Simulation summary

Task: estimate the GGA-PBE result for Ba2Ti3V2O9 (space group No. 123).
Answer: rigidity modulus 98.1 GPa and Young modulus 248 GPa